crystal & system & functional & remark & defect formation energy [eV] \\
\hline
skutterudite EuRu4P12 & neutral interstitial europium (Eu_i), 34-atom cell, from the pure elements & r2SCAN & doubtful: it includes the strain energy of another functional's geometry & 4.76 \\